Calculated properties

When Cr_i diffusion in Ti2CN (space group I41/amd) (ordered alloy) is calculated with r2SCAN meta-GGA (remark: not checked against measurements), the activation energy for migration in the [100] direction is 0.52 eV, the 3D migration barrier is 1.03 eV and the highest saddle-point energy along the Cr diffusion path relative to bulk Cr is 7.97 eV.